Computed values

[transition-state theory on r²SCAN+rVV10] clean TiN(100), reaction [C6H5O3P]H* + MoCl5 → [C6H5O3P]MoCl4* + HCl at a full inhibitor layer of phenylphosphonic acid (bound by PhPO3H2 → PC6H6O3* + ½ H2; 4.5 per nm²), less one molecule per cell,, 1.78 nm² cell, gas at 10 Pa (remark: not checked against measurements; an unconfirmed saddle; each molecule is taken to wait as the bound ion; the adsorbed precursor is ionized, so this holds only at about one per cell; with estimated vibrations): log10 of the site-normalized net reaction rate in s⁻¹ at 250 °C, with competing channels neglected = -9.8, log10 of the site-normalized net reaction rate in s⁻¹ at 400 °C, with competing channels neglected = -5.2, log10 of the site-normalized net reaction rate in s⁻¹ at 550 °C, with competing channels neglected = -2.8
[RPBE//r²SCAN+rVV10] Pt(111) (clean surface), (cyclopentadienyl)tris(dimethylamido)hafnium adsorbed, 1.07 nm² cell (remark: not checked against measurements; its electronic state is in doubt): E_ads of the molecule (negative = bound) = 0.90 eV
[r²SCAN+rVV10] clean NiAl(110), reaction MoO2Cl2 → MoO2Cl2* (between the inhibitors) at a full inhibitor layer of butanethiol (bound by BuSH → C4H9S* + ½ H2; 6.5 per nm²), less one molecule per cell,, 0.92 nm² cell (remark: not checked against measurements; the reference layer relaxed to a lower form; the top may be a constrained point on the way into the layer): ETS relative to the separated reactants = -0.04 eV
[transition-state theory on rev-vdW-DF2//r²SCAN+rVV10] amorphous MoO₃ with 4.1 OH/nm² (model of the native oxide on Mo), reaction O-H* + MoCl5 → O-MoCl4* + HCl at a full inhibitor layer of bis(dimethylamino)dimethylsilane (bound by SiMe2(NMe2)2 + H* → SiC4H12N* + C2H7N; 2.0 per nm²), 1.46 nm² cell, gas at 10 Pa (remark: not checked against measurements; a structure isn't fully relaxed; from a constrained structure, not a true saddle; its electronic state is in doubt; one patch of a glass that a learned potential made; with estimated vibrations): Arrhenius activation energy of the surface reaction starting from the adsorbed state at 400 °C = 0.70 eV, base-10 logarithm of the unimolecular rate constant from the adsorbed state in s⁻¹ at 400 °C = 8.9
[r²SCAN+rVV10] amorphous Si3N4 with 4.3 NH2 and 4.3 NH per nm², carrying the product of N-H* + Ru(dmpd)2 → N-Ru(dmpd)* + Hdmpd, H2 adsorbed, 1.16 nm² cell (remark: one patch of a glass that a learned potential made; the precursor's own reaction is doubtful; the slab has a lower form): Δμ per cell on adsorption (positive for positive end outward) = 0.12 e Å, zero-point correction to the adsorption energy, ΔE_ZPE = 0.17 eV, molar entropy of adsorption (harmonic) at 250 °C and 1 bar = -127 J/(mol K)
[transition-state theory on optB88-vdW//r²SCAN+rVV10] a-HfO₂ (6.7 OH/nm²), reaction O-H* + HfCl4 → O-HfCl3* + HCl at a full inhibitor layer of acetylacetone (enol) (bound by Hacac + OH* → C5H7O2* + H2O; 3.3 per nm²), 1.19 nm² cell, gas at 10 Pa (remark: not checked against measurements; from a constrained structure, not a true saddle; one patch of a glass that a learned potential made; the inhibitors move aside, over an unknown barrier; the top may be a constrained point on the way into the layer; with estimated vibrations): log10 of the site-normalized net reaction rate in s⁻¹ at 150 °C, with competing channels neglected = -4.0, log10 of the site-normalized net reaction rate in s⁻¹ at 250 °C, with competing channels neglected = -3.5, log10 of the site-normalized net reaction rate in s⁻¹ at 350 °C, with competing channels neglected = -3.1
[transition-state theory on rev-vdW-DF2//r²SCAN+rVV10] bare W(110), reaction [C5H14NSi]* + AlEt3 → Et* + [C5H14NSi]AlEt2* (AlEt3 = triethylaluminium) at a full inhibitor layer of (dimethylamino)trimethylsilane (bound by SiMe3(NMe2) → SiC5H14N* + ½ H2; 2.0 per nm²), 1.48 nm² cell, gas at 10 Pa (remark: not checked against measurements; with estimated vibrations): base-10 logarithm of the unimolecular rate constant from the adsorbed state in s⁻¹ at 250 °C = -8.4
[r²SCAN+rVV10] amorphous Ta2O5 with 4.7 OH per nm², carrying the product of O-H* + Ru(acac)3 → O-Ru(acac)2* + Hacac, reaction Ru(acac)2* + H2 → RuH(acac)* + Hacac, 1.27 nm² cell (remark: not checked against measurements; a higher saddle may lie on the way; an unconfirmed saddle; one patch of a glass that a learned potential made; the slab has a lower form): activation barrier from the adsorbed state = 1.42 eV
[HSE06-D3(BJ)//r²SCAN+rVV10] a-Al₂O₃ (7.2 OH/nm²), reaction O-[C5H10F3Si]* + MoO2Cl2 → O-MoOCl2(O[C5H10F3Si])* at a full inhibitor layer of (dimethylamino)dimethyl(3,3,3-trifluoropropyl)silane (bound by SiMe2(C2H4CF3)(NMe2) + H* → SiC5H10F3* + C2H7N; 1.8 per nm²), 1.11 nm² cell (remark: not checked against measurements; one patch of a glass that a learned potential made; the slab has a lower form): ETS relative to the separated reactants = 0.66 eV, activation barrier from the adsorbed state = 1.16 eV, reaction energy with the products still adsorbed, referenced to the separated reactants = -0.78 eV
[rev-vdW-DF2//r²SCAN+rVV10] Cu(111) (clean surface), reaction [C6H5O]* + HfCl4 → Cl* + [C6H5O]HfCl3 at a full inhibitor layer of phenol (bound by phenol → C6H5O* + ½ H2; 4.7 per nm²), less one molecule per cell,, 1.48 nm² cell (remark: not checked against measurements): reaction energy from the separated reactants to the separated products = -0.54 eV
[transition-state theory on optB88-vdW//r²SCAN+rVV10] bare Mo(110), reaction MoO2Cl2 → MoOCl2* + O* at a full inhibitor layer of pinacolborane (bound by HBpin → BC6H12O2* + ½ H2; 2.6 per nm²), 1.54 nm² cell, gas at 10 Pa (remark: not checked against measurements; from a constrained structure, not a true saddle; its electronic state is in doubt; other bonds change too; the adsorbed precursor is ionized, so this holds only at about one per cell; the top may be a constrained point on the way into the layer; with estimated vibrations): log10 of the site-normalized net reaction rate in s⁻¹ at 250 °C, with competing channels neglected = -8.1, log10 of the site-normalized net reaction rate in s⁻¹ at 400 °C, with competing channels neglected = -6.5, log10 of the site-normalized net reaction rate in s⁻¹ at 550 °C, with competing channels neglected = -5.4
[transition-state theory on ωB97M-V//r²SCAN+rVV10] amorphous SiO2 with 4.1 OH per nm², dicarbonyl(cyclopentadienyl)(ethyl)ruthenium adsorbed on a full inhibitor layer of acetic acid (bound by AcOH + OH* → C2H3O2* + H2O; 3.4 per nm²), 1.45 nm² cell, gas at 10 Pa (remark: not checked against measurements; one patch of a glass that a learned potential made; the slab has a lower form; with estimated vibrations): log₁₀ of the equilibrium fractional surface coverage of the undissociated molecule at 250 °C, reactions excluded = -7.3
[r²SCAN+rVV10] O-precovered Ru(0001) (θ = 0.25 ML, hcp hollows, 2×2 structure), reaction C3H9Si* → CH3* + C2H6Si* at a full inhibitor layer of (dimethylamino)trimethylsilane (bound by SiMe3(NMe2) → SiC3H9* + C2H6N*; 1.1 per nm²), 1.76 nm² cell: Bader charge on the reacting Ru atom in the transition state = -0.02 e, Bader charge on the reacting Si atom in the transition state = 2.71 e, Bader charge on the reacting C atom in the transition state = -0.68 e
[transition-state theory on optB88-vdW//r²SCAN+rVV10] bare cubic TaN(100), distorted, reaction Mo(cht)(CO)3 → C10H7MoO3* + H* (by C-H scission, on the surface's metal atoms; Mo(cht)(CO)3 = tricarbonyl(cycloheptatriene)molybdenum), 1.54 nm² cell, gas at 10 Pa (remark: r2SCAN+rVV10 missed its lab check on sticking probabilities; a structure isn't fully relaxed; assumes that the H is carried off; its electronic state is in doubt; the adsorbed molecule has a nearly broken bond; the ideal slab's distortion is peculiar to this cell): log10 of the site-normalized net reaction rate in s⁻¹ at 150 °C, with competing channels neglected = 3.1, log10 of the site-normalized net reaction rate in s⁻¹ at 250 °C, with competing channels neglected = 4.1, log10 of the site-normalized net reaction rate in s⁻¹ at 350 °C, with competing channels neglected = 4.1, log10 of the site-normalized net reaction rate in s⁻¹ at 450 °C, with competing channels neglected = 4.1
[transition-state theory on HSE06-D3(BJ)//r²SCAN+rVV10] hydroxylated (0001) surface of hexagonal La₂O₃ with 10.0 OH groups per nm², reaction [C6H6N]* + HfCl4 → Cl* + [C6H6N]HfCl3 at a full inhibitor layer of aniline (bound by aniline + OH* → C6H6N* + H2O; 3.3 per nm²), 1.20 nm² cell, gas at 10 Pa (remark: not checked against measurements; in the adsorbed product the ligand only bridges to the surface; other bonds change too; the slab has a lower form; the surface has many forms, and lower ones may exist; with estimated vibrations): Arrhenius activation energy for product desorption into the gas phase at 250 °C = 1.66 eV, log10 k in s⁻¹ for the product desorption step at 250 °C = 4.7
[r²SCAN+rVV10] H/Si(110) (1 H on each first-layer Si), reaction Si-H* + MoCl5 → Si-Cl* + MoHCl4, 1.25 nm² cell: dTS(Si–Cl) of the bond formed in the reaction = 2.90 angstrom, dTS(Mo–H) of the bond formed in the reaction = 1.82 angstrom, dTS(Si–H) of the bond cleaved in the reaction = 1.65 angstrom, lower bound on the magnitude of the imaginary vibrational frequency at the transition state = 142 1/cm
[HSE06-D3(BJ)//r²SCAN+rVV10] amorphous WO3 with 4.1 OH per nm² (a model of tungsten's native oxide), HfCl4 adsorbed on a full inhibitor layer of 3-hexyne (bound by hexyne + H* → C6H11*; 2.7 per nm²), less one molecule per cell,, 1.46 nm² cell (remark: not checked against measurements; one patch of a glass that a learned potential made; the adsorbed precursor has a lower state, perhaps behind a barrier): E_ads of the molecule (negative = bound) = -0.93 eV
[transition-state theory on rev-vdW-DF2//r²SCAN+rVV10] Si₀.₅Ge₀.₅(100) with Si-OH and Ge-H on every dimer, zigzagging between the two sides of the row, reaction O-H* + HfCl4 → O-HfCl3* + HCl at a full inhibitor layer of (dimethylamino)trimethylsilane (bound by SiMe3(NMe2) + H* → SiC3H9* + C2H7N; 3.3 per nm²), less one molecule per cell,, 1.22 nm² cell, gas at 10 Pa (remark: not checked against measurements; one random arrangement of the alloy; with estimated vibrations): Arrhenius activation energy of the surface reaction starting from the adsorbed state at 250 °C = 0.73 eV, base-10 logarithm of the unimolecular rate constant from the adsorbed state in s⁻¹ at 250 °C = 6.1, log10(k_−1/s⁻¹) for the reverse step at 250 °C = 11.3, log10 of the reaction probability per impingement at T = 250 °C = -3.3
[HSE06-D3(BJ)//r²SCAN+rVV10] Ge(100)-(2×1), with one H on each dimer atom, reaction Ge-H* + MoO2Cl2 → Ge-MoO2Cl* + HCl, 1.28 nm² cell (remark: r2SCAN+rVV10 missed its lab check on barriers): activation barrier from the adsorbed state = 1.07 eV, ETS relative to the separated reactants = 0.39 eV